First-principles data

ordered Ge0.125Si0.875 (P-43m) was studied in derived from HSE06, and from the study of doping limits (r²SCAN+rVV10, against HSE06's band edges), where its span between the two doping limits equals 3.72 eV.
Within r²SCAN+rVV10, the (210) surface of CdIn2S4 (Fd-3m) is found to have a surface energy of 0.75 J/m2.